Computed values

| Compound | Symmetry | Case | Theory | Remark | Result |
|---|---|---|---|---|---|
| hafnium disilicide (HfSi2) | Cmcm | C49 structure with c the shortest and b the longest axis | DFT (PBEsol) | - | lattice constant a 3.654 Å; lattice constant b 14.371 Å; lattice constant c 3.639 Å |
| amorphous In-Zn-O with In:Zn = 1:2 | - | O atom (bonded to 1 In and 3 Zn at 1.97 to 2.16 Å), undefected host, quenched structure no. 3 | DFT (r2SCAN) | such values missed their lab check; a learned potential made the glass | quadrupole coupling C_Q of ¹⁷O -1.73 MHz; field-gradient asymmetry η 0.72 |
| (111) face of bare platinum | - | ordered monolayer of the phosphonic acid C4H11O3P (R-PO(OH)2 → RPO3* + H2, R = butyl), 3.75 molecules/nm², 1 per cell | r2SCAN+rVV10 on rev-vdW-DF2 geometries | this kind of calculation missed its lab check; such changes were mostly too negative | change in work function on coating -1.33 eV |
| monoclinic zirconium oxide | P21/c | complex of an Al-for-Zr substitution and a Cl-for-O substitution, charge -1, spin 1/2, on the O site with 3 Zr at a mean 2.09 Å, about C1 symmetry, nucleus: Zr with 7 O at 2.05 to 2.30 Å, 3.29 Å from the atom with the most spin | PBEsol on HSE06 geometries | - | net spin on the atom (in its Voronoi cell) 0.050 electrons |
| CH2CNCCH adsorbed on the Co/Si-terminated CoSi2(110) surface | - | - | rev-vdW-DF2 | this method missed its lab check | adsorption energy (negative if bound) -4.13 eV; formation energy (against CH4(g), NH3(g) and H2(g)) 5.24 eV |
| corundum (aluminium oxide) | - | complex of a C-for-O substitution and a Mg-for-Al substitution, most stable configuration of each charge state | DFT (r2SCAN) | the supercell may bias an open shell's anisotropy; not checked against measurements | slope of the formation energy with tensile biaxial strain in the (001) plane (charge 0) -289 meV/%; slope of the formation energy with tensile strain under uniaxial stress along [100] (charge 0, minimum over orientations) -150 meV/%; slope of the formation energy with tensile strain under uniaxial stress along [100] (charge 0, maximum over orientations) -75 meV/% |
| AlOs | Pm-3m | vacancy-mediated migration of Ag, Os-substitutional, in a pair with V_Os, rich limits at Δμ_i = 0 or zero vacancy formation energy, whichever is reached first, without other compounds | optB86b-vdW on r2SCAN geometries | the same calculation in r2SCAN missed its lab check; an upper bound; diffusion in real samples may be far faster | activation energy of diffusion with equilibrium vacancies (Os-rich) 4.08 eV; activation energy of diffusion with equilibrium vacancies (Al-rich) 3.34 eV |
| wurtzite AlN | P63mc | Pt on Al's site, charge -2, spin 1/2, about C1 symmetry, nucleus: Al with 4 N at 1.82 to 1.90 Å, 3.02 Å from the atom with the most spin | hybrid DFT (HSE06) | the isotropic part lacks core polarization | principal ²⁷Al hyperfine value (smallest in size) 10.8 MHz; principal ²⁷Al hyperfine value (middle in size) 11.3 MHz; principal ²⁷Al hyperfine value (largest in size) 15.5 MHz |
| α-cristobalite SiO2(101) with a single-silanol density of 4.9 nm⁻² | - | band of the antisymmetric C-H stretch of CH3 bonded to Si (6 modes per cell) at the reacting site before the step O-SiMe3* + AlMe3 → O-AlMe2* + SiMe4 (earlier: SiMe3(NMe2) binds at O-H and loses NMe2 as HNMe2), lateral cell size 1.6 nm² | DFT (PBEsol) | such values missed their lab check in r2SCAN+rVV10 | harmonic wavenumber (intensity-weighted mean) 3036 cm-1 |
| thermal ALD of TiSi on Si-terminated TiSi(210) (axes b < c < a) from Ti(N(CH3)2)4, then SiH2I2 | - | doses: 10 Pa for 2 s then 100 Pa for 10 s, with 5 s purges | a mean-field microkinetic model on r2SCAN+rVV10//rev-vdW-DF2 (worse than guessing on published processes) | this model missed its lab check; growth from the precursor alone may be false; the model has no sink for the precursor's carbon, so any that stays limits growth; some by-products' volatility is assumed; saturation is unsure, as dense layers rebuild the surface; self-limited growth, off the film's composition, with solid C favoured; the precursor alone deposits more if its residues can form a compound | net Si growth per cycle (300 °C) 0.38 atoms/nm²; net Ti growth per cycle (300 °C) 0.19 atoms/nm²; net Si growth per cycle (400 °C) 1.1 atoms/nm²; net Ti growth per cycle (400 °C) 0.53 atoms/nm² |
| amorphous Ga-Zn-O with Ga:Zn = 1:1 | - | O atom (of those within 4 Å) whose 1s level changes most at an O vacancy (charge +2) | LAK with a full core hole on r2SCAN geometries | such values missed their lab check; a learned potential made the glass; most sites include a lasting rearrangement of the glass | shift of the onset of the O K-edge absorption (relative to the same atom without the defect, mean over the 5 sites where it's bonded to 3 Ga) 0.13 eV; shift of the onset of the O K-edge absorption (relative to the same atom without the defect, mean over the 5 sites where it's bonded to 3 Ga and 1 Zn) 0.23 eV; shift of the onset of the O K-edge absorption (relative to the same atom without the defect, mean over the 7 sites where it's bonded to 1 Ga and 2 Zn) -0.61 eV; shift of the centroid of the O K-edge absorption (relative to the same atom without the defect, mean over 36 sites) -0.05 eV; shift of the centroid of the O K-edge absorption (relative to the same atom without the defect, lowest of 36 sites) -0.56 eV; shift of the centroid of the O K-edge absorption (relative to the same atom without the defect, highest of 36 sites) 0.59 eV |
| magnesia (MgO) | - | complex of a N-for-O substitution and a N-for-O substitution, charge +3, spin 1/2, about C2v symmetry, nucleus: O with 6 Mg at 2.07 to 2.15 Å, 2.87 Å from the atom with the most spin, mean of 4 alike | hybrid DFT (HSE06) | - | isotropic ¹⁷O hyperfine coupling a -3.00 MHz; axial ¹⁷O hyperfine coupling b (A∥ = a + 2b) -1.36 MHz; quadrupole coupling eQVzz/h of ¹⁷O 0.47 MHz; field-gradient asymmetry η 0.46; net spin on the atom (in its Voronoi cell) 0.007 electrons; net p spin on the atom (in its PAW sphere) 0.005 electrons |
| GaF3(01-12) slab with one more GaF3 unit | - | reaction Ga* + F* + C2H6(g) → Ga(C2H5)* + HF(g) at the added Ga atom (originally bonded to 6 F), lateral cell area of 2.01 nm² | HSE06-D3(BJ)//r2SCAN+rVV10 | not checked against measurements | reaction energy of the ligand's uptake 0.42 eV |
| the reaction Al(acac)I* → Al(acac)* + I* on Al/Cu-terminated η2-CuAl(001) (axes b < c < a) | - | acac: acetylacetonate | r2SCAN+rVV10//rev-vdW-DF2 | this method puts whole depositions too far uphill | reaction energy (each species adsorbed separately) 0.60 eV |
| adsorbed CH2CH2I on the ruthenium (0001) surface already bearing 1.9 methylcyclopentadienyl groups per square nanometer | - | simulation cell of 1.59 nm² in the surface plane | rev-vdW-DF2 | this method missed its lab check on clean surfaces; an adsorbed state may be short-lived | formation energy (against CH4(g), HI(g) and H2(g)) 0.76 eV |
| C54 TiSi2(001)/bcc Ta(110) coincidence interface with Ru at a substitutional Si site | - | area per solute atom 1.18 nm², surface unit cell ratio 6:15, rotation angle 10.7°, Ta strain 1.6% and 0.2%, axis convention a < b < c | DFT (r2SCAN) | not checked against measurements; an idealized interface, with no sites tried inside the Ta; the conductor would break within itself first | free-surface segregation energy from a substitutional site in bulk TiSi2 (negative if bound) (solute on the Ta fracture surface) -1.36 eV |